Calculated properties

HISS predicts that the F-terminated Si dangling bond (Si2O≡Si-F) near the HfO2/Si(001) interface (0.6 Å from the bottom HfO2/Si(001) interface (interface 2), on the Si side) (remark: one site in one model; the site was built around H, so may be tight; a lower structure may be missing; not checked against measurements) has a binding energy (positive if bound) relative to a free F atom (charge 0 before and after) of 6.29 eV, a binding energy (positive if bound) relative to a free F atom (Fermi level at the VBM of Si) of 5.83 eV, a binding energy (positive if bound) relative to a free F atom (Fermi level at mid-gap of Si) of 6.29 eV and a binding energy (positive if bound) relative to a free F atom (Fermi level at the CBM of Si) of 6.22 eV.

DD-PBE0 on HSE06 geometries gives the Ni-Al pair (Ni_i–Al_Si) in silicon (charge 0, spin 1/2, about Cs symmetry, nucleus: Si with 4 Si at 2.34 to 2.45 Å and 1 Ni at 2.38 Å, 2.38 Å from the atom with the most spin, mean of 2 alike) (remark: the isotropic part lacks core polarization) an isotropic ²⁹Si hyperfine coupling a of 10.3 MHz and an axial ²⁹Si hyperfine coupling b (A∥ = a + 2b) of 1.21 MHz.